We ran PBEsol on Sc<sub>2</sub>GeHfO<sub>7</sub> (Cm) and found that its conduction-band effective mass is 1.51 m0.